At the EAM (force field) level, Au3Ni (No. 221) (lattice parameters set to Pt3Ni values) shows a Hill shear modulus of 57.05 GPa, a Young's modulus (Voigt–Reuss–Hill average) of 159.8 GPa, an elastic stiffness c11 of 306.9 GPa, an elastic stiffness c12 of 248.4 GPa, an elastic stiffness c44 of 89.01 GPa and a Poisson's ratio (Voigt–Reuss–Hill average) of 0.401.